Simulation summary

With WC, we obtain for InPd2BaGe [P4/nmm] a density of states within about 0.2 eV of the Fermi level of 0.625 states/eV per atom.
Calculations on a (10-10)-cut slab of CuNi2Co2 (thickness ≈ 8 Å, indices referred to the ordered cell) with HSE06 yield a density of states within about 0.2 eV of the Fermi level of 0.245 states/eV per atom, a spin polarisation near the Fermi level of -10.39 % and a largest spin moment on one atom of 2.220 μB.
With r2SCAN, we obtain for Ga4NiCo2Ir(11-20) surface [R-3m] (d_slab = 10.3 Å) a density of states within about 0.2 eV of the Fermi level of 0.357 states/eV per atom, a spin polarisation near the Fermi level of -7.65 % and a largest spin moment on one atom of 1.505 μB.
With GAM, we obtain for Zn3TiSc2 [P4/mmm] a density of states within about 0.2 eV of the Fermi level of 0.964 states/eV per atom.
Calculations on the (100) surface of Ni3B [Cmcm] (4.1 Å film) with r2SCAN yield a density of states within about 0.2 eV of the Fermi level of 1.138 states/eV per atom.
With N12, we obtain for the (100) surface of YZnGa3 [I4mm] (12.5 Å film) a density of states within about 0.2 eV of the Fermi level of 0.282 states/eV per atom.
With HSE06, we obtain for the (001) surface of Sr8Ag [I4/mmm] (8.8 Å film) (remark: doubtful) a density of states within about 0.2 eV of the Fermi level of 0.860 states/eV per atom.
Calculations on Sc4GaC2Bi(11-20) surface [P-6m2] (d_slab = 8.4 Å) with PBEsol yield a density of states within about 0.2 eV of the Fermi level of 0.388 states/eV per atom.
Calculations on MoNb3Ta [P-1] with optB88-vdW yield a density of states within about 0.2 eV of the Fermi level of 1.133 states/eV per atom.
With PBEsol, we obtain for CoCeSb2 [P4/nmm] a density of states within about 0.2 eV of the Fermi level of 1.000 states/eV per atom, a spin polarisation near the Fermi level of -9.27 % and a largest spin moment on one atom of 1.019 μB.
With optB88-vdW, we obtain for a (110) film of Rh5Ni (about 8 Å thick ({100} on the underlying cubic axes)) a density of states within about 0.2 eV of the Fermi level of 2.070 states/eV per atom.
With PBEsol, we obtain for Ti2InS [R3m] a density of states within about 0.2 eV of the Fermi level of 0.783 states/eV per atom, a mean Fermi velocity of 2.606 10⁵ m/s, a shear modulus (Hill average) of 64.57 GPa, a Young's modulus (Hill average) of 162.3 GPa, an elastic constant C11 of 184.2 GPa and an elastic constant C12 of 61.76 GPa.
With PBEsol, we obtain for Au2Pd2Mo(10-10) surface [P-3m1] (d_slab = 9.7 Å) a density of states within about 0.2 eV of the Fermi level of 0.765 states/eV per atom.
Calculations on the (0001) surface of Nb2W5 [R-3m] (6.4 Å film) with HSE06 yield a density of states within about 0.2 eV of the Fermi level of 0.757 states/eV per atom.
Calculations on a (110)-cut slab of molybdenum phosphide (thickness of about 8 Å, with substitution of the outermost P by N) with HSE06 yield a density of states within about 0.2 eV of the Fermi level of 0.455 states/eV per atom.
Calculations on the (100) surface of AgInBi [Immm] (4.2 Å film) with r²SCAN+SOC yield a density of states within about 0.2 eV of the Fermi level of 0.675 states/eV per atom.
Calculations on AuPtCa2(110) surface [P4/mmm] (d_slab = 7.4 Å) with HSE06 (remark: doubtful) yield a density of states within about 0.2 eV of the Fermi level of 0.257 states/eV per atom.
With r2SCAN, we obtain for Hf5Se4(110) surface [I4/m] (d_slab = 14.6 Å) a density of states within about 0.2 eV of the Fermi level of 0.469 states/eV per atom.
Calculations on L12 Rh3Nb(311) surface (d_slab = 4.6 Å) with r²SCAN+rVV10 yield a density of states within about 0.2 eV of the Fermi level of 1.043 states/eV per atom.
Calculations on the (101) surface of Ca5Mg4Y [P4/mmm] (15.2 Å film) with r2SCAN yield a density of states within about 0.2 eV of the Fermi level of 1.083 states/eV per atom.
With HSEsol, we obtain for NbSr2O4 [I4/mmm] a density of states within about 0.2 eV of the Fermi level of 0.325 states/eV per atom.
Calculations on Mn5VNb4 [P4/mmm] with r2SCAN yield a density of states within about 0.2 eV of the Fermi level of 0.283 states/eV per atom.
With PBEsol, we obtain for a (100) film of SrMg2PtGa (about 9 Å thick, with In for the outermost Ga) a density of states within about 0.2 eV of the Fermi level of 0.570 states/eV per atom.
Calculations on a two-dimensional structure of AgBrCl [Cm] (4L) with HISS yield a density of states within about 0.2 eV of the Fermi level of 0.596 states/eV per atom.
Calculations on MgB(11-20) surface [R-3m] (d_slab = 9.4 Å) with HISS (remark: doubtful) yield a density of states within about 0.2 eV of the Fermi level of 0.284 states/eV per atom.
Calculations on a two-dimensional structure of 2H-niobium ditelluride [P6_3/mmc] (2L) with rev-vdW-DF2 yield a density of states within about 0.2 eV of the Fermi level of 1.017 states/eV per atom.
With r2SCAN, we obtain for SnAg3Ba [I4mm] a density of states within about 0.2 eV of the Fermi level of 0.395 states/eV per atom.
Calculations on AuZr3Hf3Sb2(10-10) surface [P-62m] (d_slab = 6.7 Å) with r2SCAN yield a density of states within about 0.2 eV of the Fermi level of 1.291 states/eV per atom.
With r2SCAN, we obtain for Ti5Te4(101) surface [I4/m] (d_slab = 13.8 Å) a density of states within about 0.2 eV of the Fermi level of 0.873 states/eV per atom.
With PBEsol, we obtain for a (010)-cut slab of CrV (~10 Å slab cut parallel to {110} of the cubic parent structure, with Mo occupying the outermost Cr sites) a density of states within about 0.2 eV of the Fermi level of 0.838 states/eV per atom.
With HISS, we obtain for Pd3Au4Cu [C2/m] a density of states within about 0.2 eV of the Fermi level of 0.218 states/eV per atom.
With PBEsol, we obtain for uranium antimonide [Fm-3m] a density of states within about 0.2 eV of the Fermi level of 3.695 states/eV per atom, a mean Fermi velocity of 0.898 10⁵ m/s, a spin polarisation near the Fermi level of 86.15 % and a largest spin moment on one atom of 2.244 μB. Measurements on it find an ordered moment of 2.82 μB (for U, antiferromagnetic).